Calculated properties

With HSE06, we obtain for a (111)-oriented Ti₆In₂N surface (Fm3̄m) (film 14.3 angstroms in thickness) a WF of 4.57 eV. Calculations on the (11-20) surface of TiVN (P3m1) (4.3 Å film) with EV93 yield a WF of 2.94 eV. With HSE06, we obtain for a (010)-oriented Ba₃Ag₂Sn₂ surface (C2/m) (film 4.9 angstroms in thickness) a WF of 1.60 eV. Calculations on a (101)-oriented Ti₄Ru₅Si surface (P4/mmm) (film 11.9 angstroms in thickness) with HSE06 yield a WF of 3.53 eV. With TASK, we obtain for the (10-10) surface of CaTaN2 (R-3m) (5.4 Å film) a WF of 3.33 eV. With HSE06, we obtain for the (010) surface of LaPd2Sn2 (C2/m) (13.6 Å film) a WF of 3.97 eV. Calculations on a (100)-oriented LaRuNAs surface (P4/nmm) (film 8.1 angstroms in thickness) with PBEsol yield a WF of 3.34 eV. Calculations on the (10-11) surface of WPd4 (R-3m) (4.8 Å film) with HSE06 yield a WF of 4.74 eV. With HSEsol, we obtain for a (100)-oriented Sb₅Se₅S₂ surface (C2/m) (film 13.1 angstroms in thickness) (remark: doubtful) a WF of 4.41 eV. Calculations on a (101̄0)-oriented Y₃PS₂ surface (P3̄m1) (film 13.5 angstroms in thickness) with r²SCAN yield a WF of 3.37 eV. Calculations on a (112̄0)-oriented BaCuSi surface (P6̄m2) (film 12.3 angstroms in thickness) with r²SCAN+SOC yield a WF of 2.89 eV. With BEEF-vdW, we obtain for a (110)-oriented Sc₅SnBi₄ surface (I4/m) (film 19.8 angstroms in thickness) a WF of 4.56 eV.